{"formula": "tetragonal TiMgO3", "sg": "I4/mcm", "xc": "LDA", "mean electronic dielectric constant ε_∞": 6.387, "static refractive index n(0) averaged over directions": 2.527, "birefringence (n_e − n_o)": -0.022, "experimental value": "TiMgO3 (geikielite (hexagonal), R-3): refractive index 2.19 (mean index)"}